Simulation summary

[rev-vdW-DF2] the reaction Hf(NH)Cl2* → HfCl2* + NH* on Hf/N-terminated HfN(100) (remark: this method missed its lab check): intrinsic activation energy of the surface step, from the adsorbed reactant = 2.00 eV
[ωB97X-D3(BJ)] intermediate of the gas-phase reaction MoH2Cp2 + Si(CH3)(OSiH3)3 → MoH2(CH3)Cp + Si(OSiH3)3(cyclo[CHCHCHCHCH]), singlet, whose only reacting bonds are the old Mo-C and the new Mo-C; second reactant: a molecular model of a methyl; surface modeled: a low-k organosilicate: separation of the silicon and carbon atoms between which the reaction forms a bond = 2.89 Å, bond order (Mayer) of the Si–C bond formed on going from reactants to products = 0.07
[r²SCAN-D4/SMD//B3LYP-D4 with no outer waters] reaction of [Ni(C6H5N3)(H2O)5]²⁺ with C6H5N3 in water to give [Ni(C6H5N3)2(H2O)4]²⁺ and H2O, ligand, in any protonation state: benzotriazole (remark: the same calculation in ωB97M-V/SMD missed its lab check; the method's mean absolute error on like measurements is 10.1 log units): binding constant expressed as log10 K at 25 °C = 2.3
[PBE0-D3(BJ)/SMD//B3LYP-D4] oxidation of the Ge–Si bond in the SiGe cluster model Ge(SiH3)3-SiH3 by ClO⁻ in water, 3 additional explicit water molecules, 1 M etchant, stepwise oxidation (remark: this method missed its lab check; only the oxidant's O transfer was searched, and its Cl transfer may be much faster; ωB97M-V's barriers for Ge and SiGe are far above those from measured etch rates): Gibbs energy of activation at 25 °C taken as the largest increase from the reactants or any preceding minimum = 50.6 kJ/mol, common logarithm of the transition-state theory (TST) rate per bond per second in 1 molar etchant at 25 °C = 3.9